We ran r2SCAN+rVV10 on amorphous GeAsSe (atomic ratio Ge:As:Se = 29:30:41) (remark: a learned potential made the glass) and found that its harmonic vibrational heat capacity per unit mass at 100 K is 0.220 kJ/(kg K), its harmonic vibrational heat capacity per unit mass at 150 K is 0.268 kJ/(kg K), its harmonic vibrational heat capacity per unit mass at 200 K is 0.291 kJ/(kg K), its harmonic vibrational heat capacity per unit mass at 250 K is 0.303 kJ/(kg K), its harmonic vibrational heat capacity per unit mass at 300 K is 0.311 kJ/(kg K) and its harmonic vibrational heat capacity per unit mass at 400 K is 0.318 kJ/(kg K).

When amorphous Zn–Si–Ge–O (23.5 at.% Zn, 12.3 at.% Si, 5.3 at.% Ge and 58.8 at.% O) is calculated with r2SCAN+rVV10 (remark: a learned potential made the glass), the harmonic vibrational heat capacity per unit mass at 100 K is 0.246 kJ/(kg K), the harmonic vibrational heat capacity per unit mass at 150 K is 0.352 kJ/(kg K), the harmonic vibrational heat capacity per unit mass at 200 K is 0.435 kJ/(kg K), the harmonic vibrational heat capacity per unit mass at 250 K is 0.500 kJ/(kg K), the harmonic vibrational heat capacity per unit mass at 300 K is 0.550 kJ/(kg K) and the harmonic vibrational heat capacity per unit mass at 400 K is 0.621 kJ/(kg K).

When amorphous Al–Si–B–O–N (26 at.% Al, 13.2 at.% Si, 2.1 at.% B, 39.4 at.% O and 19.4 at.% N) is calculated with r2SCAN+rVV10 (remark: a learned potential made the glass), the harmonic vibrational heat capacity per unit mass at 100 K is 0.215 kJ/(kg K), the harmonic vibrational heat capacity per unit mass at 150 K is 0.381 kJ/(kg K), the harmonic vibrational heat capacity per unit mass at 200 K is 0.530 kJ/(kg K), the harmonic vibrational heat capacity per unit mass at 250 K is 0.656 kJ/(kg K), the harmonic vibrational heat capacity per unit mass at 300 K is 0.759 kJ/(kg K) and the harmonic vibrational heat capacity per unit mass at 400 K is 0.908 kJ/(kg K).

When ZrCuAl glass (atomic ratio Zr:Cu:Al = 54:28:18) is calculated with DFT-r2SCAN (remark: a learned potential made the glass), the harmonic vibrational heat capacity per unit mass at 500 K is 0.339 kJ/(kg K) and the harmonic vibrational heat capacity per unit mass at 600 K is 0.342 kJ/(kg K).

When amorphous In–Zn–Sn–Hf–O (20.2 at.% In, 8.7 at.% Zn, 7.1 at.% Sn, 3.6 at.% Hf and 60.4 at.% O) is calculated with r2SCAN+rVV10 (remark: a learned potential made the glass), the harmonic vibrational heat capacity per unit mass at 100 K is 0.167 kJ/(kg K), the harmonic vibrational heat capacity per unit mass at 150 K is 0.241 kJ/(kg K), the harmonic vibrational heat capacity per unit mass at 200 K is 0.298 kJ/(kg K), the harmonic vibrational heat capacity per unit mass at 250 K is 0.339 kJ/(kg K), the harmonic vibrational heat capacity per unit mass at 300 K is 0.368 kJ/(kg K) and the harmonic vibrational heat capacity per unit mass at 400 K is 0.405 kJ/(kg K).

When amorphous Sb8Te82Se10 is calculated with r2SCAN+rVV10 (remark: a learned potential made the glass), the harmonic vibrational heat capacity per unit mass at 500 K is 0.202 kJ/(kg K) and the harmonic vibrational heat capacity per unit mass at 600 K is 0.203 kJ/(kg K).

We ran DFT-r2SCAN on amorphous W5B4N (remark: a learned potential made the glass) and found that its harmonic vibrational heat capacity per unit mass at 500 K is 0.228 kJ/(kg K) and its harmonic vibrational heat capacity per unit mass at 600 K is 0.235 kJ/(kg K).

When amorphous Ga–Sn–O (21.8 at.% Ga, 15.2 at.% Sn and 63 at.% O) is calculated with r2SCAN+rVV10 (remark: a learned potential made the glass), the harmonic vibrational heat capacity per unit mass at 500 K is 0.511 kJ/(kg K) and the harmonic vibrational heat capacity per unit mass at 600 K is 0.529 kJ/(kg K).

We ran r2SCAN+rVV10 on amorphous InSe (atomic ratio In:Se = 9:91) (remark: a learned potential made the glass) and found that its harmonic vibrational heat capacity per unit mass at 500 K is 0.299 kJ/(kg K) and its harmonic vibrational heat capacity per unit mass at 600 K is 0.300 kJ/(kg K).

When amorphous B–Si–Ca–O (14.8 at.% B, 12.8 at.% Si, 12.4 at.% Ca and 60.1 at.% O) is calculated with r2SCAN+rVV10 (remark: a learned potential made the glass), the harmonic vibrational heat capacity per unit mass at 500 K is 0.993 kJ/(kg K) and the harmonic vibrational heat capacity per unit mass at 600 K is 1.06 kJ/(kg K).

When amorphous Si69Zr24B7 oxynitride with 50% N is calculated with r2SCAN+rVV10 (remark: a learned potential made the glass), the harmonic vibrational heat capacity per unit mass at 500 K is 0.779 kJ/(kg K) and the harmonic vibrational heat capacity per unit mass at 600 K is 0.828 kJ/(kg K).

We ran r2SCAN+rVV10 on amorphous Hf60Y40 oxide (remark: a learned potential made the glass) and found that its harmonic vibrational heat capacity per unit mass at 100 K is 0.136 kJ/(kg K), its harmonic vibrational heat capacity per unit mass at 150 K is 0.202 kJ/(kg K), its harmonic vibrational heat capacity per unit mass at 200 K is 0.253 kJ/(kg K), its harmonic vibrational heat capacity per unit mass at 250 K is 0.290 kJ/(kg K), its harmonic vibrational heat capacity per unit mass at 300 K is 0.316 kJ/(kg K) and its harmonic vibrational heat capacity per unit mass at 400 K is 0.350 kJ/(kg K).

When amorphous Hf–Sc–O (27 at.% Hf, 7.6 at.% Sc and 65.4 at.% O) is calculated with r2SCAN+rVV10 (remark: a learned potential made the glass), the harmonic vibrational heat capacity per unit mass at 100 K is 0.124 kJ/(kg K), the harmonic vibrational heat capacity per unit mass at 150 K is 0.188 kJ/(kg K), the harmonic vibrational heat capacity per unit mass at 200 K is 0.239 kJ/(kg K), the harmonic vibrational heat capacity per unit mass at 250 K is 0.277 kJ/(kg K), the harmonic vibrational heat capacity per unit mass at 300 K is 0.305 kJ/(kg K) and the harmonic vibrational heat capacity per unit mass at 400 K is 0.340 kJ/(kg K).

When amorphous SnGeTeSe (atomic ratio Sn:Ge:Te:Se = 6:21:38:35) is calculated with r2SCAN+rVV10 (remark: a learned potential made the glass), the harmonic vibrational heat capacity per unit mass at 500 K is 0.249 kJ/(kg K) and the harmonic vibrational heat capacity per unit mass at 600 K is 0.250 kJ/(kg K).

When amorphous Zn–Hf–Mg–O (22.2 at.% Zn, 11.1 at.% Hf, 11.1 at.% Mg and 55.6 at.% O) is calculated with r2SCAN+rVV10 (remark: a learned potential made the glass), the harmonic vibrational heat capacity per unit mass at 500 K is 0.492 kJ/(kg K) and the harmonic vibrational heat capacity per unit mass at 600 K is 0.506 kJ/(kg K).

We ran r2SCAN+rVV10 on amorphous Sn29In28Al25Zn18 oxide (remark: a learned potential made the glass) and found that its harmonic vibrational heat capacity per unit mass at 100 K is 0.178 kJ/(kg K), its harmonic vibrational heat capacity per unit mass at 150 K is 0.266 kJ/(kg K), its harmonic vibrational heat capacity per unit mass at 200 K is 0.337 kJ/(kg K), its harmonic vibrational heat capacity per unit mass at 250 K is 0.391 kJ/(kg K), its harmonic vibrational heat capacity per unit mass at 300 K is 0.431 kJ/(kg K) and its harmonic vibrational heat capacity per unit mass at 400 K is 0.483 kJ/(kg K).